{"formula": "hydroxylated α-cristobalite SiO2(101) with 4.9 single silanols per nm²", "case": "reaction O-WCl4* + AlHMe2 → O-WHCl3* + AlMe2Cl (ligand swap with a co-reactant; following O-H* + WCl5 → O-WCl4* + HCl; the grafted W is bonded to one O and one OH of the surface), 1.63 nm² simulation cell", "xc": "HSE06-D3(BJ)//r2SCAN+rVV10 with a ωB97M-V cluster correction", "remark": "not checked against measurements", "E_rxn (separated products vs. separated reactants) [eV]": -0.84, "energy of the adsorbed products relative to the separated reactants, before desorption [eV]": -1.98, "E_des of the gaseous product [eV]": 1.14}